Calculated properties

Within DFT (PBEsol), a kink site along a close-packed A-type step edge (square microfacet) on the (111) face of Cu (No. 225) (unreconstructed, from the vicinal (9 7 13) surface with kinks 6.3 Å apart and terraces 8.5 Å wide) is found to have a lowering of the kink energy by relaxation of 22 meV and a number of missing neighbours per kink (within 3.03 Å, beyond the straight step's) of 1.